{"compound": "oxygen vacancy near the interface between amorphous Al2O3 and ZnO(11-20)", "system": "2.1 Å from interface 1 in a-Al2O3, coordinated by 3 Al", "method": "HSE06", "remark": "one site in one model; a charge may be bound only by the small cell", "net spin moment (charge state +1) [μB]": 1, "shortest distance across the vacancy, Al-Al (charge state +1) [Å]": 2.65, "largest Hirshfeld spin of one atom, on Al (charge state +1) [μB]": 0.17}